compound, space group, method, energy of mixing from Cs2SiP2 and Cs2SiAs2 in the Ibam structure [meV/atom]
Cs4Si2AsP3, "Cm, No. 8", r2SCANh, 0.976